Computed values

Zr₃Ir₂RhIn₃ (P-62m)
functional: r2SCAN+SOC
volume: 19 Å³ per atom

Ga7P2As3Sb2 (Cm), at 1 GPa
functional: DFT (PBEsol)
onset of strong absorption (10 per μm): 1.767 eV
reflectance at 589 nm: 43.48 %
refractive index at 589 nm: 4.439
extinction coefficient at 589 nm: 1.354
refractive index at 193 nm: 0.979
extinction coefficient at 193 nm: 2.564

Hg₃HfSe₂Br₆ (P2₁/c)
functional: DFT (PBEsol)
volume: 30 Å³ per atom

SrNiGa₆ (P4/mmm)
functional: optPBE-vdW
density of states within about 0.2 eV of the Fermi level: 0.318 states/eV per atom